Computed values

formula  space group  system  method  remark  result
gas-phase reaction RuI3 → RuI2 + I  -  -  CCSD(T)//PBE0-D3(BJ)  not checked against measurements; the program warned about an electronic state; spin-orbit coupling is treated only roughly  ΔH_298K of reaction 147.8 kJ mol⁻¹
cubic tungsten (W)  Im-3m, No. 229  in biaxial tension in (110), equal strains in the plane, free along its normal  RPBE  past the first instability in r2SCAN  mean in-plane Cauchy stress at a biaxial strain of 10% 27.4 GPa; mean in-plane Cauchy stress at a biaxial strain of 10.8% 27.5 GPa; mean in-plane Cauchy stress at a biaxial strain of 12% 27.3 GPa; mean in-plane Cauchy stress at a biaxial strain of 14% 25.0 GPa
interstitial Co in porous organosilicate glass (SiCOH) (methyl:Si ratio 2:3)  -  charge -1, Fermi level at mid-gap, mean over cells' lowest sites  PBEsol on r2SCAN geometries  not checked against measurements; the glass is a bond-switching model  solution energy referenced to bulk Co 6.05 eV; formation energy with μ_Co set to the energy of an isolated Co atom 0.23 eV
clean m-HfO2(-111)  -  adsorbed product of the step MoO2Cl2 → MoO2Cl* + Cl*, coverage 0.76 per nm²  r2SCAN on r2SCAN+rVV10 geometries  the product may have lower forms  adsorbate-induced vacuum level shift relative to the adsorbate-free surface 0.24 eV